crystal; space group; system; method; calculated band gap [eV]; experiment
copper antimony disulfide; P3m1, No. 156; -; DFT (PBEsol); 0.00; CuSbS2 (Pnma): band gap 1.5 eV
ordered Ge0.5Si0.5O2; Cmmm, No. 65; -; DFT (PBE); 2.60; -
tetragonal BaTiO3; P4mm; -2% uniaxial strain along [100]; DFT (r2SCAN); 2.25; unstrained BaTiO3 (tetragonal, P4mm): band gap 3.3 eV
ordered Ge0.75Si0.25; P-6m2, No. 187; -; HSEsol; 0.84; -